DFT results

Task: estimate the r2SCAN result for In4N2PSb (Cm) (-1% isotropic strain within the (001) plane).
Answer: longest distance from Sb to its first shell of neighbours 2.805 Å and strain normal to the (001) plane 1.112 %

Q: What does PBEsol give for In2GaAlSbAs3 (Pmm2) (+2% uniaxial strain along [010])?
A: The longest distance from Sb to its first shell of neighbours is 2.779 Å and the mean transverse strain is -0.547 %.

Task: estimate the PBEsol result for InCo2Sb (C2/m) (-1.5% isotropic strain within the (100) plane).
Answer: longest distance from Sb to its first shell of neighbours 2.638 Å and strain normal to the (100) plane 1.349 %

Q: What does PBE give for PbAu2PSb (Amm2) (+4.5% isotropic strain within the (001) plane)?
A: The longest distance from Sb to its first shell of neighbours is 2.673 Å and the strain normal to the (001) plane is -3.337 %.

Q: What does PBE give for ordered Ga0.4Al0.6Sb (Cm) (-4.5% isotropic strain within the (001) plane)?
A: The longest distance from Sb to its first shell of neighbours is 2.681 Å and the strain normal to the (001) plane is 3.529 %.

Q: What does PBE give for Al5PAs2Sb2 (Cm) (under uniaxial strain of -2.4% in the [001] direction)?
A: The longest distance from Sb to its first shell of neighbours is 2.658 Å and the mean transverse strain is 0.513 %.

Task: estimate the r2SCAN result for FeSbO4 (iron antimonate) (Cmmm) (under uniaxial strain of +1.2% in the [010] direction).
Answer: longest distance from Sb to its first shell of neighbours 2.012 Å and mean transverse strain -0.165 %

Task: estimate the PBEsol result for In7Au4Sb (Amm2) (under uniaxial strain of -1.5% in the [010] direction).
Answer: longest distance from Sb to its first shell of neighbours 2.861 Å and mean transverse strain 0.507 %

Q: What does PBE+D3(BJ) give for SbSeI (antimony selenoiodide) (Pnma) (-1.2% isotropic strain within the (100) plane)?
A: The longest distance from Sb to its first shell of neighbours is 3.143 Å and the strain normal to the (100) plane is 0.841 %.